First-principles data

When CdRb₂F₄ in I4/mmm (+1.6% biaxial strain in the (001) plane, other dimensions held) is calculated with LDA, the computed smallest direct gap is 4.731 eV. We ran SCAN on HfSn₂SiO₆ in R3 (-2% biaxial strain in the (0001) plane) and found that its computed smallest direct gap is 3.586 eV.